Computed values

crystal; symmetry; system; theory; remark; result
amorphous silicon oxycarbide with 9% C and no H (modelled as Si42C10O64); -; reaction Si-O + CH3OH → Si-OCH3 + H-O of one molecule with one Si-O bond, at one 1.67 Å bond picked for a low transition state, with the attacked Si bonded to 4 O, and the leaving O to 2 Si at an angle of 158° to the bond; transition-state theory on r2SCAN+rVV10; "not checked against measurements; the glass is a bond-switching model; other bonds change too; includes the molecule's move from another atom, where it may react more easily; no tunnelling or back reaction"; "log10 of the prefactor in s⁻¹ (including the zero-point term, 25 °C) 13.9; log10 of the rate constant in s⁻¹ (once the molecule is beside the bond, 400 °C) 8.4; log10 of the prefactor in s⁻¹ (including the zero-point term, 400 °C) 13.3; log10 of the rate constant in s⁻¹ (once the molecule is beside the bond, 900 °C) 10.3; log10 of the prefactor in s⁻¹ (including the zero-point term, 900 °C) 13.2"
β-Ga2O3 (010), clean surface; -; reaction Ga* + 3 HCl(g) + DME(g) → Ga vacancy holding 3 H + GaCl3(DME)(g) (DME = 1,2-dimethoxyethane) at a top Ga atom (originally bonded to 3 O), cell area 1.37 nm²; r2SCAN+rVV10; "not checked against measurements; the surface is metastable, as it has a lower form"; overall reaction energy per atom removed -5.05 eV
tantalum hemicarbide; P-3m1; Cl_i migration, Cl replacing C at rest, the C atom expelled, fastest in-plane direction of (001), 1 bar HCl + 1 bar H2, ideal dilute solution, no compound phase; r2SCAN+rVV10 + harmonic transition-state theory on rescaled r2SCAN geometries and vibrations; "not checked against measurements; the lowest interstitial has a host atom off its site, which may take a high barrier to reach; in the undisturbed crystal it would dissolve less, bind to vacancies more strongly and perhaps move faster; one saddle of the network is mostly a move of host atoms, with an assumed prefactor; one hop wasn't confirmed by a DFT saddle, so a barrier may be higher; reaching this path from the most stable site may cost more"; "log10 of the permeability in atoms/(m s) (100 °C) -89.8; log10 of the permeability in atoms/(m s) (400 °C) -42.4; log10 of the permeability in atoms/(m s) (800 °C) -20.3"
amorphous-phase MgSiO3; -; one Ne atom, most stable site in a single supercell, center 2.51 Å from the nearest unperturbed host atom, shortest guest–host distance d(Ne–O) = 2.68 Å; r2SCAN on r2SCAN+rVV10 geometries; "not checked against measurements; a learned potential made the glass"; solution energy (from the free gas, negative if bound) 0.08 eV
rhenium; P63/mmc; unsupported nanowire of diameter 0.56 nm with its axis along [10-10], made, 8-atom repeat unit; r2SCAN meta-GGA; not checked against measurements; "excess energy over the bulk crystal (0 K) 2.291 eV/atom; excess energy per nominal surface area (0 K) 3.50 J/m²"
4H-silicon carbide; -; S dopant on a C site (S_C), 4H polytype, charge +1, spin 1/2, on the hexagonal site of C, about Cs symmetry, nucleus: Si with 4 C at 1.88 to 1.89 Å, 2.71 Å from the atom with the most spin, mean of 2 alike; DD-PBE0 on HSE06 geometries; -; net spin on the atom (in its Voronoi cell) 0.052 electrons
wurtzite AlN co-doped with Mg (37.5% of cation sites) and Mo (12.5% of cation sites); -; zero external stress, random alloy modelled by one Al24Mg18Mo6N48 SQS; GGA-PBEsol; "the same calculation in HSE06 missed its lab check; an electronic state is unsure; a structure has almost no gap, so the k-mesh may be too coarse"; calculated band gap (counting any defect levels) 0.00 eV
decomposition of adsorbed TaF5 to adsorbed TaF4 and adsorbed F on silicon-terminated TaSi2(10-12) with 15.7 preadsorbed silicon atoms per square nanometer; -; A = 1.53 nm²; RPBE//rev-vdW-DF2; "the surface itself rearranges; the layer rearranges into a lower form than its reference; the layer has a lower arrangement that the search missed; the layer is metastable"; reverse activation barrier from the separately adsorbed products 0.27 eV
AlN(0001) surface with three F atoms per four surface Al atoms; -; F atom (bonded to H, and to Al of the surface) of intact adsorbed HF, adsorbate coverage of 1.00 per nm²; r2SCAN ΔSCF on r2SCAN+rVV10 geometries; "its lab check passed, but had no case like this; the slab has an unscreened polarization field; partly dissociated, with a bond stretched by over 18%; the slab's own field lowers the top's lines by roughly 0.55 eV against the substrate's; a bond of the surface opens"; core-level F 1s binding energy (from the vacuum level of the adsorbate-free surface, calibrated to one measured line) 693.00 eV
the reaction NH2* + O* → NH* + OH* on Al-terminated D023-ZrAl3(110); -; -; r2SCAN+rVV10//rev-vdW-DF2; not checked against measurements; reaction energy (each species adsorbed separately) 0.67 eV
amorphous oxide of In and Zn in the atomic ratio 1:3; -; O atom (bonded to 1 In and 3 Zn at 1.92 to 2.15 Å), non-defective cell, melt-quench realization 6; HSE06 on r2SCAN geometries; "such values missed their lab check; a learned potential made the glass"; quadrupole coupling C_Q of ¹⁷O 0.69 MHz
In-Ga-Zn oxide (amorphous, 2:1:3 metal atomic ratio); -; O atom (neighbours Zn at 1.95 Å (which has 4 O), Zn at 1.99 Å (4 O), Zn at 2.08 Å (4 O), In at 2.27 Å (6 O)), defect-free quenched configuration #1, spectral broadening 1 eV, measured ZnO peak used as the energy calibration standard; r2SCAN with a full core hole; "not checked against measurements; a learned potential made the glass"; "peak cross-section of the O K-edge absorption (1st of 3 peaks) 1.15 Mb; peak cross-section of the O K-edge absorption (2nd of 3 peaks) 0.85 Mb; peak cross-section of the O K-edge absorption (3rd of 3 peaks) 0.49 Mb"